Computed values

compound & case & theory & remark & result \\
\hline
a-Al$_2$O$_3$ with an OH site density of 7.2 sites/nm² & reaction Mo(CO)6 → Mo(CO)5* + CO at a full inhibitor layer of acetylacetone (enol) (bound by Hacac + OH* → C5H7O2* + H2O; 3.6 per nm²), 1.11 nm² supercell & rev-vdW-DF2//r2SCAN+rVV10 & not checked against measurements; a surface atom is drawn up, over an unknown barrier; one patch of a glass that a learned potential made; the slab has a lower form & reaction energy (from the separated reactants to the adsorbed products) 1.37 eV; reaction energy (from the separated reactants to the separated products) 1.37 eV \\
otherwise clean Si(001)-2×1, strained by +1.5% in its plane & reaction SiH2Cl* → SiH2* + Cl* (decomposition of an adsorbed fragment; the group's Cl moves to a surface Si atom that is three or more bonds from its site, and its Si atom bonds to a surface Si atom that is two bonds from its site) at the two atoms of one dimer (Si-SiH2Cl and Si-Cl), 2.44 nm² cell & HSE06-D3(BJ)//r2SCAN+rVV10 & not checked against measurements; a bare dimer is flat rather than buckled in some state; on this stretched face a flat dimer may be lower & reaction energy (to the product, at the best site found) -0.83 eV \\